DFT results

Task: estimate the DFT (r2SCAN) result for Na3Er(PO4)2 (C2/m).
Answer: V/N 12 A^3/atom

Q: What does r2SCAN+rVV10 give for RbKTe₂ (P6̄2m, No. 189)?
A: The V/N is 44 A^3/atom.